| Formula | Space group | Method | Remark | BaTeS3–BaSnS3 mixing energy (Pnma endmembers as reference) [meV per atom] |
|---|---|---|---|---|
| Ba4Sn3TeS12 | Pm | DFT-r2SCAN | doubtful: it includes the strain energy of another functional's geometry | 23.68 |